Computed values

Formula, Symmetry, Case, Theory, Result, experimental value
Ti2CN, P4/mmm, -, GGA-PBEsol, mass per unit volume 5.275 g/cc; mean nearest-neighbour distance 2.124 Å; cell length a 3.004 Å; lattice parameter c 4.249 Å; Ti-site bond length averaged over the 6 nearest neighbours 2.124 Å, -
Ti2RuMo, P4/mmm, -, GGA-PBEsol, mass per unit volume 8.266 g/cc; mean nearest-neighbour distance 2.662 Å; cell length a 3.071 Å; lattice parameter c 6.237 Å; Mo-site bond length averaged over the 8 nearest neighbours 2.696 Å, -
rock-salt LaSe, Fm-3m, -, GGA-PBEsol, mass per unit volume 6.633 g/cc; mean nearest-neighbour distance 3.010 Å; cell length a 6.020 Å; Se-site bond length averaged over the 6 nearest neighbours 3.010 Å, a = 6.066 Å (NaCl type)
AuIn2, Fm-3m, uniaxial [001] strain of +0.5%, GGA-PBEsol, mass per unit volume 10.11 g/cc; mean nearest-neighbour distance 2.834 Å; shortest bond length from Au to its first coordination sphere 2.834 Å; largest Au–ligand distance in the first coordination shell 2.834 Å; average transverse strain -0.224 %, unstrained AuIn2 (Fm-3m): density 10.3 g/cm³